First-principles data

| Crystal | Space group | Case | Functional | Mean nearest-neighbour (NN) spacing [angstrom] | z_max − z_min of the slab's atomic positions [angstrom] | Separation of the closest pair of atoms [angstrom] |
|---|---|---|---|---|---|---|
| CuGaTe2(11-20) surface | R-3m | 6.1 Å thick film | DFT (PBE) | 2.671 | 4.367 | 2.608 |
| HfZrN2 | Pmmn | (100) surface, 9.4 Å film | DFT (PBEsol) | 2.171 | 7.833 | 2.068 |